Calculations on the (1 0 0) facet of ordered Mg$_{0.75}$Zn$_{0.25}$O (P4/nmm) (film 7.5 angstroms in thickness) with rigid-ion Morse (force field) yield a surface energy σ of 2.0 J m⁻².

With r2SCAN+rVV10, we obtain for Se$_{\mathrm{S}}^{0}$ (site 3 of 3) in HgS$_{3}$Se$_{2}$Zn$_{4}$ (Imm2) (supercell of 30 atoms) a calculated maximum bandgap in the neighbourhood of the Fermi energy of 1.420 eV and a calculated energy gap between occupied and unoccupied states of 1.420 eV.

Calculations on Ti2ZnGe3 (Amm2) with PET-OMat-S (machine-learned potential) yield a volume per atom of 16 A^3/atom.

With PBEsol, we obtain for Va$_{\mathrm{Li}}^{0}$ in K$_{2}$LiSb (Cmcm) (relative to the pure elements, supercell of 32 atoms) (remark: doubtful) an E$_{form}$ of 1.4 eV.

With r2SCAN, we obtain for PdNi3 (R-3m) a bulk elastic modulus of 203 GPa.

With SOGGA, we obtain for S$_{\mathrm{i}}^{0}$ in KO$_{8}$S$_{2}$V (R-3) (supercell of 36 atoms) a cell spin magnetic moment of 6 Bohr magnetons and a maximum site-projected spin moment of 1.884 Bohr magnetons.

Calculations on Mn$_{\mathrm{In}}$ in zinc-blende AsIn (6.25% Mn doping) with PBEsol yield a maximum site-projected spin moment of 3.541 Bohr magnetons.

With LDA, we obtain for Fe$_{8}$Si (I4/mmm) a magnetization M of 0.0 μB per atom.

Calculations on Va$_{\mathrm{S}}^{0}$ (site 2 of 3) in S$_{6}$TiZr$_{2}$ (P-3m1) (supercell of 36 atoms) with r2SCAN+D3(BJ) (remark: doubtful: the moment doesn't fit the electron count, so bands are partly filled on this k-mesh) yield a cell spin magnetic moment of 1.778 Bohr magnetons and a maximum site-projected spin moment of 0.196 Bohr magnetons.

Calculations on NiSn$_{2}$ (Pnma) with TM (remark: doubtful: it includes the strain energy of another functional's geometry) yield an E$_{f}$ of -0.3 eV per atom.

With r2SCAN, we obtain for C$_{4}$Hf$_{7}$Si$_{2}$Zr (Cm) a bulk elastic modulus of 182 GPa.

With vdW-DF-cx, we obtain for CsKTe3 (Cmc21) (remark: doubtful) an average electron effective mass of 0.67 m₀.

Calculations on the (11-20) facet of NiO$_{3}$Pt (R-3) (film 10.3 angstroms in thickness) with r2SCAN+rVV10 (remark: not the ground state) yield an electron affinity (EA) of 6.4 eV.

Calculations on Va$_{\mathrm{Au}}^{0}$ in AgAu$_{2}$Pd$_{9}$ (P4/mmm) (relative to the pure elements, supercell of 24 atoms) with r2SCAN yield an E$_{form}$ of 1.6 eV.

With LDA, we obtain for Ti$_{\mathrm{Ge}}$ in As$_{2}$GeTe$_{4}$ (R-3m) (1/4 substitution) a cell spin magnetic moment of 0.005 Bohr magnetons and a maximum site-projected spin moment of 0.005 Bohr magnetons.

Calculations on Cl$_{6}$InK$_{2}$Ti (R-3) with MACE-MPA-0 (machine-learned potential) yield a bulk elastic modulus of 18 GPa.